Simulation summary

| Formula | Space group | measured | Method | Bulk modulus [GPa] |
|---|---|---|---|---|
| monoclinic BaBiO3 | C2/m | bulk modulus = 157 GPa (high-pressure X-ray diffraction) | r²SCAN | 119 |